Computed values

Ir3BSb (space group C2, monoclinic) by r2SCAN+rVV10 → E_f -0.16 eV per atom
CdI2-type PtO2 by r2SCAN+rVV10 → total magnetic moment per atom 0.00 μ_B/atom
MnNH (space group P4/nmm) by r2SCAN+rVV10 → E_f -0.43 eV per atom
InPdF5 (space group C222_1, orthorhombic) by DFT (r2SCAN) → volume 14.1 Å^3/atom
Au2Ca2O3 (space group P4/mmm, tetragonal) by DFT (r2SCAN) → theoretical band-gap energy 0.00 eV
TcBaSiO5 (space group Pnnm, orthorhombic) by DFT (r2SCAN) → volume 13.6 Å^3/atom
Rh6SbTe15 (space group R3, rhombohedral) by DFT (r2SCAN) → ρ 8.00 g/cm^3, energy relative to competing phases -6 meV per atom, crystal binding energy relative to isolated atoms 3.56 eV per atom, density of states at the Fermi level 0.19 per eV per atom
PbSr3Se4 (space group I4/mmm, tetragonal) by r2SCAN+rVV10 → volume 30.1 Å^3/atom
MoV2O5 (space group C2/c, monoclinic) by r2SCAN+U → E_f -2.33 eV per atom
Sc2CaO4 (space group Fd-3m, cubic) by diffusion Monte Carlo on cohesion (with LDA's fixed nodes) → diffusion Monte Carlo cohesive energy 6.63 eV per atom
AlZnPt2 (space group I4/mmm, tetragonal) by DFT (r2SCAN) → G 79.2 GPa, modulus of elasticity 211 GPa
ZrOSe (space group P4/nmm, tetragonal), start: r²SCAN, carriers: electrons by G₀W₀@r2SCAN, with spin-orbit coupling where it matters, averaged at 300 K, over all directions → average electron effective mass m_e* from G0W0 0.46 m0
CoHgF6 (space group Fm-3m, cubic) by hybrid DFT (HSE06) → site magnetic moment (max.) 3.49 μB, saturation magnetisation μ_0M_s 0.00 T, energy by which FM order is favored over the best competing order -27 meV per magnetic atom
ScAg8K5F32 (101) (space group P422, tetragonal) by DFT (r2SCAN) (remark: perhaps lowered by a distortion) → surface energy γ 0.31 J m-2
Ga2Zn2O5 (space group Cmcm, orthorhombic) by DFT (r2SCAN) → total magnetic moment per atom 0.00 μ_B/atom
Mg14AlCr3O48C14 (space group R3, rhombohedral) by DFT (r2SCAN) (remark: the magnetic order is undecided) → total magnetic moment per atom 0.04 μ_B/atom